compound; system; theory; remark; initial-state O 1s core-level binding energy shift relative to the O average in the defect-free film [eV]; initial-state contribution to the O 1s binding energy shift, referenced to the same atom with no defect present [eV]
amorphous InGaZnO4 (cooled at 270 K/ps); "O atom (bonded to 1 Ga and 3 Zn; 2.84 Å from the defect) at interstitial H (charge +1; as a hydroxyl; nearest metals Ga at 2.3 Å, In at 2.5 Å, Ga at 2.5 Å, Zn at 2.6 Å and Ga at 2.7 Å)"; r2SCAN; "not checked against measurements; a learned potential made the glass; without the cell's charged background, about 0.2 eV higher per unit of positive charge; with the core hole its sign may differ"; 0.20; 0.20